Calculated properties

| formula | symmetry | system | functional | remark | result |
|---|---|---|---|---|---|
| freestanding Hf0.5Zr0.5O2 membrane with (111) faces and 5 cation layers, derived from the centrosymmetric Pbcn polymorph | - | indexed on a 4.9 × 5.7 × 5.2 Å cell, Hf and Zr in alternate planes, with 2 H2O taken up on each face per 48 Å² cell | r2SCAN on r2SCAN+rVV10 geometries | the same calculation in r2SCAN+rVV10 missed its lab check; the bare film is only metastable; it may have no barrier to the lower form; only metastable | ΔE per adsorbed H2O with respect to the clean film (negative when adsorption is favored) -1.759 eV |
| bare GaN(10-10) surface | - | C atom (bonded to O and 2 C) of intact adsorbed hexafluoroacetylacetone (enol), coverage 1.01 per nm² | r2SCAN ΔSCF on r2SCAN+rVV10 geometries | not checked against measurements; at best metastable, as a reacted form is lower; less sure, as electrons probably drifted into a level that the hole pulls down | BE(C 1s) minus that of C bonded to O and 2 C in H(hfac) gas with non-H neighbors at 1.31, 1.36 and 1.52 Å -2.27 eV; final-state (screening) part of the C 1s shift (relative to C bonded to O and 2 C in gaseous Hhfac, 1.31, 1.36 and 1.52 Å from its heavy neighbours) -2.06 eV |
| substitutional iron (Fe_Ga) near the interface in an amorphous HfO2-on-InGaZnO4 stack, both layers amorphous | - | 2.9 Å into the amorphous InGaZnO4 from interface 1 | TASK | one site in one model | defect level (+1/0) above E_V of a-InGaZnO4 0.62 eV |
| monoclinic HfO2 | P21/c | interstitial Fe, net spin 3 μB at charge +3 and 4 μB at charge +2 | r2SCAN | the spin is unsure; a lower electronic state was found; such values missed their lab check | emission FWHM at 0 K for electron capture in charge state +3 0.61 eV |
| SiHCl3 on EtCp-covered Co/Si-terminated CoSi(100) (1.9 EtCp per nm²) | - | 1.56 nm² cell | rev-vdW-DF2 | it may split as it lands | d_min(Cl–Co), adsorbate Cl to surface Co 2.45 Å; maximum Cl-Si bond length within the adsorbate 2.09 Å; d(Si–H) in the adsorbate 1.48 Å |
| amorphous Si3N4 surface terminated with 4.3 NH2 and 4.3 NH groups per nm² | - | band of the symmetric N-H stretch of weakly hydrogen-bonded NH2 bonded to Si (one mode per cell) at the reacting site before the step N-H* + SiMe3(NMe2) → N-SiMe3* + HNMe2, 1.2 nm² cell | PBEsol | not checked against measurements; one small patch, and a learned potential made the glass; rough, from few k-points | absolute IR intensity A per cell (E ∥ surface, both directions summed) 91 km/mol |
| pristine CoSi2(111) terminated by a complete Si–Co–Si triple layer | - | surface Si atom (bonded to 3 Co and 3 Si, and to W of the adsorbate; level with the adsorbate-free surface's top heavy atom) beside reacted WCl6 (split into Cl5W (on Co and Si) and Cl (on Si)), coverage 0.91 per nm² | r2SCAN on r2SCAN+rVV10 geometries | other products may be lower | ground-state partial charge on Si from Bader analysis 0.55 e; final-state partial charge on Si from Bader analysis, including the charge of the core hole -0.35 e |
| amorphous In-Zn mixed oxide with a molar In-to-Zn ratio of 2:1 | - | In atom (bonded to 5 O; 2.64 Å from the defect) at interstitial H (charge -1; as a hydroxyl; nearest metals Zn at 2.2 Å, In at 2.3 Å, In at 2.4 Å, In at 2.6 Å and Zn at 2.7 Å) | r2SCAN | such values missed their lab check, which had only other elements; a learned potential made the glass; it may ionize in a larger cell; metals trap two of the electrons, and in HSE06 such forms are almost never as stable as charge +1; includes a lasting rearrangement of the glass | nuclear quadrupole interaction constant C_Q(¹¹⁵In) 154 MHz; asymmetry parameter of the nuclear quadrupole interaction 0.78 |
| 2H-WSe2 (P63/mmc) doped on the Se site to O/(O + Se) = 6.25% (2.0×10²¹ cm⁻³) | - | bulk layered crystal, periodic array of neutral dopants, at the undoped r2SCAN+rVV10 lattice, no spin-orbit coupling | r2SCAN on r2SCAN+rVV10 geometries | not checked against measurements | doping-induced valence band edge shift (aligned at the host cores) 0.176 eV; retained spectral weight at the valence band maximum (VBM) 85 %; O contribution to the valence band maximum 7.8 %; CBM shift upon doping, with host-core alignment 0.137 eV; CBM spectral weight 83 %; O contribution to the conduction band minimum 1.2 % |
| reaction Ni(CH2CHCH2)(Cp)* → Ni(CH2CHCH2)* + (Cp)* on Ni-terminated δ-Ni2Si(100) (axes b < a < c) precovered with 22.9 Ni per nm² | - | 1.05 nm² cell | RPBE//rev-vdW-DF2 | the program warned about an electronic state; it binds differently on the clean surface | difference in gas-referenced transition-state energy between the covered and clean surfaces (covered − clean) -0.33 eV |
| gaseous TeF2 | - | name: tellurium difluoride | binary-encounter-Bethe (BEB) theory on G0W0 levels//ωB97X-D3(BJ) | this method missed its lab check | maximum total electron-impact ionization cross section 6.78 Å² |
| amorphous In-Zn mixed oxide with a molar In-to-Zn ratio of 1:2 | - | Zn atom (bonded to 3 O and 1 H; to 5 O without the defect; 1.73 Å from the defect) at an O vacancy holding one H (charge -1; as H on metal; the missing O was bonded to 4 Zn; nearest metals Zn at 1.7 Å, Zn at 1.7 Å, Zn at 1.9 Å, Zn at 2.3 Å and Zn at 3.2 Å) | r2SCAN | not checked against measurements; a learned potential made the glass; it may ionize in a larger cell; metals trap two of the electrons, and in HSE06 such forms are almost never as stable as charge +1; without the cell's charged background, about 0.2 eV higher per unit of positive charge; with the core hole its sign may differ | initial-state Zn 1s core-level binding energy shift relative to the Zn average in the defect-free film 0.61 eV; initial-state contribution to the Zn 1s binding energy shift, referenced to the same atom with no defect present 0.39 eV |